Q: What does r2SCAN give for a Ni-for-Zn substitution (NiZn) in cubic zinc selenide?
A: The minimum Ni–Se interatomic distance in charge state +1 is 2.39 Å, the displacement of Ni from the lattice site in charge state +1 is 0.07 Å, the minimum Ni–Se interatomic distance in charge state 0 is 2.40 Å, the displacement of Ni from the lattice site in charge state 0 is 0.11 Å, the minimum Ni–Se interatomic distance in charge state -1 is 2.38 Å and the displacement of Ni from the lattice site in charge state -1 is 0.03 Å.

Task: estimate the DD-RSH-CAM result for a Ni interstitial defect ($\mathrm{Ni_{i}}$) in hexagonal cadmium selenide.
Answer: minimum Ni–Se interatomic distance in charge state +2 2.66 Å and minimum Ni–Se interatomic distance in charge state +1 2.39 Å

Task: estimate the DD-RSH-CAM result for a Ni interstitial defect ($\mathrm{Ni_{i}}$) in 2H-molybdenum diselenide in #194.
Answer: minimum Ni–Se interatomic distance in charge state +2 2.52 Å, minimum Ni–Se interatomic distance in charge state +1 2.30 Å and minimum Ni–Se interatomic distance in charge state 0 2.31 Å

Q: What does r2SCAN+rVV10 give for a Ni interstitial defect ($\mathrm{Ni_{i}}$) in GeAsSe in #52 (remark: this charge state isn't settled)?
A: The minimum Ni–Se interatomic distance in charge state +2 is 2.43 Å.